nickel monoaluminide (Pm-3m, #221), random distribution of P on the Al sublattice, 2.8 defects per 100 lattice sites, i.e. 6% of the Al sublattice; r2SCAN on PBEsol geometries; DOS at EF: 0.37 states/(eV atom)
aluminum (Fm-3m, #225), random distribution of W on the Al sublattice, defect-to-lattice-site ratio 5.8:100; r2SCAN on PBEsol geometries; DOS at EF: 0.38 states/(eV atom)
metallic rhodium (Fm-3m, #225), free-standing (111) nanofilm (thickness 3.08 nm), thickness: 14 atomic layers, adsorbate: H (ordered, top side only), coverage: 8 atoms/nm²; PBEsol on rescaled r2SCAN geometries (remark: functionals differ widely on its moments); density of states at the Fermi energy per conductor atom: 1.34 states/(eV atom)
ruthenium metal (P6_3/mmc, #194), random distribution of Hf on the Ru sublattice, defect-to-lattice-site ratio 3.1:100; r2SCAN on PBEsol geometries; DOS at EF: 0.76 states/(eV atom)
NiSi (Pnma), randomly placed F atoms on Si sites, 6.2 per 100 lattice sites, or 12% of the Si sites; r2SCAN on PBEsol geometries (remark: many defects may have changed form on relaxing; a cell changed shape, which a film might not allow); DOS at EF: 0.30 states/(eV atom)